First-principles data

According to DFT-r2SCAN, KAuHg in C2/m has a computed VBM–CBM gap of 0.00 eV.